ordered Zr0.5Ti0.5Se2 [No. 10]
functional: BEEF-vdW
remark: doubtful: it relaxed to a cell whose proportions differ from the given one's by over 8%
DOS within ~0.4 eV of EF: 0.264 states/eV per atom

Ni3PdAu2Zn2 intermetallic [No. 69]
functional: r2SCAN
DOS within ~0.4 eV of EF: 0.715 states/eV per atom
electron spin polarization in an energy window around EF: -58.20 %
Voigt–Reuss–Hill shear modulus: 60.43 GPa
Young's modulus (Voigt–Reuss–Hill average): 162.3 GPa
max. atomic spin moment ms: 0.483 Bohr magnetons
VRH Poisson's ratio: 0.343

molybdenum phosphide MoP [No. 194], neutral P self-interstitial, +1% biaxial strain in the (0001) plane, 36-atom supercell
functional: PBEsol
DOS within ~0.4 eV of EF: 0.406 states/eV per atom

MnFe4CoNi2 intermetallic [No. 10]
functional: PBEsol
remark: doubtful
DOS within ~0.4 eV of EF: 1.135 states/eV per atom
electron spin polarization in an energy window around EF: -2.69 %
max. atomic spin moment ms: 2.301 Bohr magnetons

nickel gallium oxide Ni2GaO4 [No. 141], Pt substitutional on Ni, 1 out of 8
functional: r2SCAN+rVV10
DOS within ~0.4 eV of EF: 0.309 states/eV per atom
electron spin polarization in an energy window around EF: 70.11 %
net μ_spin per cell: 12 Bohr magnetons
max. atomic spin moment ms: 1.609 Bohr magnetons

barium lanthanum copper oxide BaLaCuO4 [No. 107]
functional: AM05
DOS within ~0.4 eV of EF: 0.280 states/eV per atom

strontium magnesium rhodium germanide SrMgRh2Ge2 [No. 99], neutral Rh-on-Mg antisite, cell size N_atoms = 24
functional: r2SCAN
DOS within ~0.4 eV of EF: 0.356 states/eV per atom

barium silver tin germanide Ba2Ag4SnGe3 [No. 115], neutral Ge self-interstitial, cell size N_atoms = 30
functional: r2SCAN
DOS within ~0.4 eV of EF: 0.386 states/eV per atom

Pd
functional: r2SCAN
DOS within ~0.4 eV of EF: 1.757 states/eV per atom

molybdenum antimonide Mo2Sb3 [No. 12], Bi substitutional on Sb (site 3 of 3), 1 out of 18
functional: optB88-vdW
remark: doubtful: the average over energy may be far from the value at the Fermi level itself, and can even change the other way
DOS within ~0.4 eV of EF: 0.493 states/eV per atom

BaMg2InGa [I4mm]
functional: HSE06
DOS within ~0.4 eV of EF: 0.431 states/eV per atom

As1 Co1 S1 [No. 31], O substitutional on S, 1 out of 8
functional: PBEsol
DOS within ~0.4 eV of EF: 0.160 states/eV per atom

CsCl-type RuSi [Pm-3m], Au substituting for Ru, 1 in 16
functional: r2SCAN
DOS within ~0.4 eV of EF: 0.305 states/eV per atom

Mo1 S3 Ta1 Te1 [No. 6], Cl substitutional on S (site 1 of 6), 1 out of 12
functional: HSE06+D3(BJ)
DOS within ~0.4 eV of EF: 0.282 states/eV per atom

Hf2Ir intermetallic [No. 227], Sc substitutional on Hf (6-fold site), 1 out of 16
functional: r2SCAN
DOS within ~0.4 eV of EF: 0.814 states/eV per atom

NbCoAl intermetallic [No. 107]
functional: r2SCAN
DOS within ~0.4 eV of EF: 0.638 states/eV per atom
electron spin polarization in an energy window around EF: -16.93 %
max. atomic spin moment ms: 1.238 Bohr magnetons